The reaction O-H* + HfCl4 → O-HfCl3* + HCl at a full inhibitor layer of ethanethiol (bound by EtSH + OH* → C2H5S* + H2O; 3.3 per nm²), less one molecule per cell, on amorphous HfO2 with 6.7 OH per nm² (1.19 nm² cell) was studied in r2SCAN+rVV10 (remark: one patch of a glass that a learned potential made), where its partial charge of the reacting Hf atom at the transition state from Bader analysis equals 2.48 e and its partial charge of the reacting Cl atom at the transition state from Bader analysis equals -0.37 e.